Simulation summary

| Formula | Space group | System | Method | Remark | Result |
|---|---|---|---|---|---|
| gas-phase elimination of atomic bromine from ScBr$_2$(NH$_2$)⁺ yielding ScBr(NH$_2$)⁺ | - | - | ωB97M-V//ωB97X-D3(BJ) | not checked against measurements | dissociation energy at 0 K 1.54 eV |
| TiO$_2$:Sn (rutile, 3 Sn_Ti in 8 f.u.) | - | one quasi-random cell, stress-free, space group Imm2 | DD-PBE0 on r2SCAN+rVV10 geometries | not checked against measurements; functionals give different space groups | theoretical VBM–CBM gap 3.44 eV |
| a-SiO$_2$ (4.1 OH/nm²) | - | band of the O-H stretch of weakly hydrogen-bonded OH bonded to Si (2 modes per cell) at the reacting site before the step O-H* + O-HfCl3* → (O)2HfCl2* + HCl (earlier: HfCl4 binds at O-H and loses Cl as HCl), cell area 1.5 nm² | r2SCAN+rVV10 | not checked against measurements; one small patch, and a learned potential made the glass | IR intensity per cell from the dynamic dipole normal to the surface 230 km/mol |
| amorphous HfO$_2$ surface with an OH density of 6.7 nm⁻² | - | reaction O-H* + Hf(NMe2)4 → O-Hf(NMe2)3* + HNMe2 (first ligand exchange), 1.19 nm² surface cell | ωB97M-V//r2SCAN+rVV10 | not checked against measurements; one patch of a glass that a learned potential made | adsorption energy of the reactant before it reacts (negative values mean binding) -2.24 eV; reaction energy ΔE, separated reactants → separated products -2.20 eV; reaction energy from separated reactants to separated products, best site found -2.52 eV; reaction energy to the adsorbed product state, referenced to the separated reactants, before desorption -3.37 eV; energy required to desorb the gaseous product 1.17 eV |
| the reaction Si3H8* → SiH3SiHSiH3* + H* on Si-terminated tetragonal MoSi2(112) precovered with 16.9 Si per nm² | - | 1.24 nm² cell | harmonic transition-state theory on r2SCAN+rVV10//rev-vdW-DF2 | the same calculation in rev-vdW-DF2 missed its lab check on clean surfaces' barriers; the surface itself rearranges; the layer rearranges into a lower form than its reference; the layer has a lower arrangement that the search missed; counts from the reactant's rearranged layer | log10(k$_1$/s⁻¹), forward step, T = 200 °C 7.4; log10(k$_1$/s⁻¹), forward step, T = 300 °C 8.1; log10(k$_1$/s⁻¹), forward step, T = 400 °C 8.6; log10(k$_{rev}$/s⁻¹) at 300 °C, per site at unit coverages -5.1 |
| In-Ga-Zn oxide (amorphous, 10:1:1 metal atomic ratio) | - | In atom (bonded to 6 O at 2.14 to 2.43 Å), no defects, quench #2 | r2SCAN | such values missed their lab check, which had only other elements; a learned potential made the glass; the sign means little, as η is near 1 | ¹¹⁵In quadrupolar coupling constant C_Q 187 MHz; asymmetry η$_Q$ of the quadrupole coupling tensor 0.92 |
| glassy HfF$_4$ | - | top Hf atom (originally bonded to 6 F) carrying 1 H (the surface has 1 F fewer), 1.39 nm² surface cell | r2SCAN+rVV10 | one site of one small amorphous model | atomic charge of Hf from Bader analysis 2.75 e; outward relaxation of the Hf atom 0.01 angstrom; shortest hafnium–surface bond length 2.05 angstrom; residual coordination number of the Hf atom to the surface 4 |
| solid Ga(C11H24NOS)3 (C11H24NOS has SMILES CCN(CC)CC([O-])CSC(C)(C)C) | - | molecular crystal, space group P$\bar{1}$, Z = 2 in the primitive cell | rev-vdW-DF2 | - | ⟨Ga–O⟩ 1.868 angstrom; ⟨Ga–N⟩ 2.221 angstrom; closest intermolecular S···H contact 2.74 angstrom; closest intermolecular O···H contact 2.47 angstrom; closest intermolecular C···H contact 2.75 angstrom |
| YSi | Cmcm | interstitial Cl | RPBE | not checked against measurements | relative formation energy of Cl (most stable site = 0) under extreme Y-rich conditions, at which a native defect forms at no energy cost 2.73 eV; relative formation energy of Cl (most stable site = 0) under extreme Si-rich conditions, at which a native defect forms at no energy cost 0.59 eV; ΔE$_f$ relative to the most stable Cl site (midpoint chemical potentials) 1.12 eV |
| gas-phase abstraction Ir(acac)(cod) + H → Ir(cyclo[CH2CH2CHCHCH2CHCHCH])(acac) + H2 | - | acac: acetylacetonate, cod: 1,5-cyclooctadiene | r2SCAN-D4//ωB97X-D3(BJ) | the same calculation in ωB97M-V missed its lab check on transition metals' reaction enthalpies | ΔH of reaction at 298 K -69.4 kJ mol⁻¹ |
| [Co(C$_2$F$_3$O$_2$)(H$_2$O)$_5$]⁺ cation in water | - | octahedral, quartet, ligand bound by 1 carboxyl O; ligand, in any protonation state: trifluoroacetate | ωB97M-V/SMD//B3LYP-D4 with no outer waters | - | IAO partial charge of Co 1.43 e; intrinsic atomic orbital charge on the trifluoroacetate ligand -0.81 e; mean IAO partial charge on the H₂O ligands 0.08 e; IAO charge on the most positive H 0.435 e; atomic spin population of cobalt 2.80 |
| Sc-substituted GaN in the layered hexagonal phase, kept flat, with Sc at 8.33% cation-site occupancy | - | film constrained in plane to the (0001) net of the wurtzite phase, equibiaxial strain 0%, alloy modeled by one Ga$_{44}$Sc$_4$N$_{48}$ SQS | r2SCAN+rVV10 | - | effective coordination number of Ga 3.0; mean interatomic distance from Ga to its bonded neighbors 1.844 angstrom; effective coordination number of Sc 4.1; mean interatomic distance from Sc to its bonded neighbors 2.041 angstrom; effective coordination number of N 3.0; mean interatomic distance from N to its bonded neighbors 1.854 angstrom |
| InGaZnO$_4$ in the amorphous phase | - | Ga atom (bonded to 4 O; 3.87 Å from the defect) at an O vacancy (charge 0; the missing O was bonded to 1 In, 1 Ga and 2 Zn; nearest metals In at 1.7 Å, Zn at 1.9 Å, Zn at 2.1 Å, Ga at 2.6 Å and In at 3.3 Å) | r2SCAN | not checked against measurements; a learned potential made the glass; with the core hole its sign may differ | ΔE$_B$(Ga 1s, initial state) with respect to the pristine-film Ga average 0.79 eV; change in the atom's initial-state Ga 1s binding energy on introducing the defect 0.06 eV |
| isolated neutral Se–Lu atom pair | - | state: lowest found, energy reference: free atoms | scalar-relativistic CCSD(T) | not checked against measurements | energy relative to the separated atoms at R = 2 Å -2.141 eV; energy relative to the separated atoms at R = 2.2 Å -4.084 eV |
| gas-phase dissociation Co(CO)(NO)(CNMe) → Co(CO)(NO) + CNMe | - | CNMe: methyl isocyanide | ωB97M-V//ωB97X-D3(BJ) | not checked against measurements; spin-contaminated | bond cleavage energy at 0 K 1.46 eV |
| MgAl2O4 spinel | Fd-3m | Cr on Al's site, with the pure elements as reservoirs | HSE06 | a hybrid suits this metal reservoir poorly; not checked against measurements | midgap formation energy 1.90 eV; lowest-formation-energy charge state at midgap 0.00 e; formation energy at the VBM for charge state +1 0.41 eV; formation energy at the VBM for charge state 0 1.90 eV; formation energy at the VBM for charge state -1 7.93 eV |